First-principles data

When a (110)-oriented Co2 Mo1 Ti3 surface (space group Fmm2) (8.6 Å film) is calculated with DFT-LDA, the electronic DOS in a window of about ±0.2 eV centered on the Fermi energy is 1.288 states/eV per atom. We ran revPBE on ScVSi4 (space group F222) and found that its electronic DOS in a window of about ±0.2 eV centered on the Fermi energy is 0.435 states/eV per atom. We ran DFT (PBE) on Co1 Ge1 Ni1 Si1 (space group P2<sub>1</sub>) and found that its electronic DOS in a window of about ±0.2 eV centered on the Fermi energy is 0.473 states/eV per atom. When a (11-20)-oriented Ag1 In3 Ni1 surface (space group P3m1) (7.0 Å film) is calculated with DFT (PBE) (remark: doubtful), the electronic DOS in a window of about ±0.2 eV centered on the Fermi energy is 0.483 states/eV per atom.